Computed values

NiZn5 (No. 38) was studied in DFT-r2SCAN, where its Im ε_inter at ħω = 0.5 eV equals 68, its Im ε_inter at ħω = 0.75 eV equals 40, its Im ε_inter at ħω = 1 eV equals 24, its Im ε_inter at ħω = 1.25 eV equals 14, its Im ε_inter at ħω = 1.5 eV equals 13 and its Im ε_inter at ħω = 2 eV equals 24.

Ba3Au4Ga2 (No. 12) was studied in DFT-r2SCAN, where its Im ε_inter at ħω = 0.5 eV equals 79, its Im ε_inter at ħω = 0.75 eV equals 47, its Im ε_inter at ħω = 1 eV equals 26, its Im ε_inter at ħω = 1.25 eV equals 21, its Im ε_inter at ħω = 1.5 eV equals 16 and its Im ε_inter at ħω = 2 eV equals 10.